First-principles data

| compound | symmetry | case | functional | remark | result |
|---|---|---|---|---|---|
| Si | - | O_i diffusion, q = 0 | RPA+ on HSE06's orbitals | At the highest saddle the closed shell isn't the lowest electronic state; In earlier runs, with structures that HSE06 relaxed itself, its barrier was 2.77 eV, so r2SCAN's may not suit this or the later methods; The program warned of gap_may_close | migration barrier in all three dimensions 2.73 eV |
| (102) Ag2S surface | Cmcm, #63 | terminated by Ag2S over Ag2S, from the bulk band edges | r²SCAN | - | ionisation energy 5.72 eV |